Computed values

## Sr₂Zn₃Al₅ [P4̄m2]
BEEF-vdW results
volume per atom: 21.6 Å3/atom

## Fe3Al4 [C2/m]
r2SCAN results
net magnetization: 0.00 Bohr magnetons per atom

## neptunium trichloride [P6₃/m], under uniaxial strain of +1% in the [0001] direction
HSE06 results
maximum site-projected spin moment: 3.949 μB

## Y2FeC [Immm], spins ferromagnetic
PBEsol results
reflectance R at λ = 589 nm: 43.92 %
index of refraction at 589 nm: 2.038
absorption index k at 589 nm: 2.304
index of refraction at 193 nm: 1.469
absorption index k at 193 nm: 1.416

## SnPbCd2Br4I4 [P-1], +1.5% biaxial strain in the (100) plane
r2SCAN+rVV10+SOC results
theoretical VBM–CBM gap: 2.24 eV

## ZnAl₂SnO₆ [R3], ordered, space group R3, 46% unlike pairs
SevenNet-l3i5 (machine-learned potential) results
volume per atom: 10.2 Å3/atom

## ordered Cd₀.₄Zn₀.₆Se [I4̄m2], +2.4% biaxial strain parallel to (001)
HSE06 results
volume per atom: 25.8 Å3/atom

## NbMoSeTe3 [P-6m2], -1.5% uniaxial strain along [1-100]
r2SCAN+rVV10 results
density of states N(E) averaged over approximately E_F ± 0.4 eV: 0.539 states/eV per atom
strain energy E_s: 2.031 meV atom⁻¹
uniaxial stress σ (positive in tension): -1.627 GPa

## Ru₂CoPt₄Cu [P4/mmm], -1% biaxial strain parallel to (001)
r2SCAN results
remark: doubtful
volume per atom: 14.0 Å3/atom

## SrTiH₄ [R3̄m], at 8 GPa
HSE06 results
volume per atom: 9.6 Å3/atom

## CdGa₄Se₇ [C2/c]
HSE06 results
theoretical E_g^dir: 1.008 eV

## La₃CP [Cmcm]
PET-OMAD-S (machine-learned potential) results
ΔE_f: -0.61 eV per atom